Calculated properties

| Formula | Space group | Case | Method | Remark | Result |
|---|---|---|---|---|---|
| CaHfIr | P4/nmm | (100) surface, 9.0 Å film | hybrid DFT (HSE06) | - | calculated E_gap 0.00 eV |
| PbGe5Se6 | P-62m | - | DFT (r2SCAN) | - | mean atomic volume 23.9 Å³ per atom |
| InCaO₂Cl | C2/m | neutral In vacancy defect, 30-site supercell | HSE12s | doubtful | calculated widest band gap in the vicinity of the Fermi level 2.304 eV |
| Zn₂Mg₂S₃Se | R3m | substitutional Li on the Zn site (next to 4 S), 1 out of 8 | PET-OMat-S (machine-learned potential) | - | substitutional energy -0.08 eV |
| Ti₅Se₄ (110) surface | I4/m | t_film = 13.6 Å | HSE03 | - | E_vac − EF 3.59 eV |
| Ti2Pd3Ag | P4mm | Cd substituting for Ag, 1 in 4 | TM | - | DOS near EF (about ±0.4 eV) 0.547 states/eV per atom |
| GaYF₆ | Fm-3m | - | SevenNet-l3i5 (machine-learned potential) | - | longitudinal wave speed cL in a polycrystal 6.574 km/s; polycrystalline shear wave velocity 3.402 km/s; elastic Debye temperature θD 438.0 K |
| Ga₄CuNi | Fmmm | substitutional Zn on the Ni site, 1 out of 4 | DFT (r2SCAN) | - | DOS near EF (about ±0.4 eV) 0.384 states/eV per atom |
| Zr₃MgC₂ | P6₃/mmc | neutral Ar interstitial, 36-site supercell | HISS | - | DOS near EF (about ±0.4 eV) 0.352 states/eV per atom |
| AuTa (101) surface | P4/mmm | t_film = 11.8 Å | HSE12s | - | DOS near EF (about ±0.2 eV) 0.579 states/eV per atom |
| ZnO2 | Pa-3 | (110) surface, 6.9 Å film | DFT-PBEsol | - | conduction band minimum below the vacuum level 4.20 eV |
| Ag₃LiCl₄ (100) surface | I-42m | t_film = 14.5 Å | HLE16 | - | conduction band minimum below the vacuum level 5.32 eV |